DFT results

compound, space group, system, method, remark, result
gas-phase dissociative electron attachment e⁻ + Sn(NMe2)2 → Sn(NMe2)⁻ + NMe2, -, -, PBE0-D3(BJ)//ωB97X-D3(BJ), not checked against measurements, 0 K thermochemical limit for the reaction 1.70 eV
SiH2Cl2 on clean monoclinic ZrO2(-111), -, "coverage 0.75 per nm², reacted: split into SiH2Cl (on O and Zr) and Cl (on Zr), 1 Si-Cl bond opened", RPBE-D3//r2SCAN+rVV10, not checked against measurements; other products may be lower, E_ads for reactive adsorption from the gas phase (negative if exothermic) -2.04 eV
"bare Si(100), with buckled dimers (p(2×2)) versus methylated amorphous SiO2 (a model of SiOCH), with 2.8 Si-CH3 and 1.4 OH per nm²", -, "initial uptake of PCl3 with no inhibitor, precursor partial pressure 10 Pa", transition-state theory on optB88-vdW//r2SCAN+rVV10 (no better than guessing on published processes), "r2SCAN+rVV10 missed its lab check on sticking probabilities; first steps on ideal surfaces, not a film's selectivity; one patch of a glass that a learned potential made; the slab may have a lower form; this approach missed its lab check on selectivity; uptake on bare Si may be too high", log10[r_uptake(bare Si)/r_uptake(SiOCH)] at 400 °C 10.3; log10[r_uptake(bare Si)/r_uptake(SiOCH)] at 500 °C 9.5; log10[r_uptake(bare Si)/r_uptake(SiOCH)] at 600 °C 8.8
the gas-phase dissociative electron attachment e⁻ + LaCl3(NH3) → LaCl2(NH3) + Cl⁻, -, -, PBE0-D3(BJ)//ωB97X-D3(BJ), not checked against measurements, 0 K thermochemical limit for the reaction 1.96 eV
BAs, F-43m, "glide on (111) with slip vector 1/2[1-10], on the shuffle plane, electron density n_e = 10×10²⁰ /cm³ (free carriers)", HSE06 on r2SCAN geometries, not checked against measurements, unstable stacking fault energy γ_usf with in-plane relaxation also allowed 2637 mJ/m²
adsorbed NH3 on Pt(111), -, -, optB88-vdW//rev-vdW-DF2, the same calculation in rev-vdW-DF2 missed its lab check on binding energies, adsorption free energy in the harmonic approximation at 200 °C and 10 Pa -0.02 eV; adsorption free energy in the harmonic approximation at 300 °C and 10 Pa 0.20 eV; adsorption free energy in the harmonic approximation at 400 °C and 10 Pa 0.41 eV
amorphous phase of Ta2O5, -, "one Ar atom, bottleneck of one cell, ring = 5 Ta + 5 O, d(bottleneck center–nearest atom) = 1.35 Å in the unperturbed host, guest–host d_min = 2.48 Å for Ar···O", r2SCAN on r2SCAN+rVV10 geometries, not checked against measurements; a learned potential made the glass; bonds of the glass change, "energy barrier for permeation from the gas phase to the highest saddle point on the most favourable path through the glass 3.88 eV; overall diffusion barrier along the optimal minimum-energy path (MEP) through the glass, referenced to the lowest-energy site 3.94 eV"
H_i in a-In-Zn-O (In:Zn = 1:3), -, S3 (153-atom structural model), DD-PBE0, "a learned potential made the glass; the activation energy is too high, to judge by measurements", "percolation barrier for migration, referenced to the deepest site, charge +1 1.53 eV"